Simulation summary

Crystal; Space group; Theory; net magnetic moment μ [Bohr magnetons per atom]
RuGaSb; #216; GGA-PBEsol; 0.00
PtGaGe; #62; GGA-PBEsol; 0.00
Li₂CoIO₆; #2; r2SCAN+U; 0.00
tetragonal Ni₁₂P₅; -; r²SCAN; 0.00
wurtzite MnO; #186; r2SCAN+U; 0.00
NiSnS; #29; r²SCAN; 0.00
PdPtS2; P42/m; r²SCAN; 0.00
BiAlF₆; #225; r²SCAN; 0.00
Sn₂SeS; #31; vdW-DF3-opt2; 0.00
SrAuSeF; Cmme; r2SCAN+rVV10; 0.00
KZnP; #187; r²SCAN; 0.00
YIr₂P₂; #164; r²SCAN; 0.00
Ca₄BN₃H₂; #166; r²SCAN; 0.00
Li₂PdN; #191; r²SCAN; 0.00
K₂CuCl₃; #62; r2SCAN+rVV10; 0.00
Ti₂Ge₂SbTe; #51; r²SCAN; 0.00